Calculated properties

## Cd3MgSe4 in P-43m, No. 215
PET-MAD-S 1.6 (machine-learned potential) results
ΔH_mix relative to CdSe (F-43m) and MgSe (F-43m): 2.108 meV atom⁻¹